DFT results

## Ni15Ti4O24 (Cm)
r²SCAN results
ρ: 5.63 g/cm^3
decomposition energy (negative if stable): 90 meV atom⁻¹
atomisation energy per atom: 5.33 eV atom⁻¹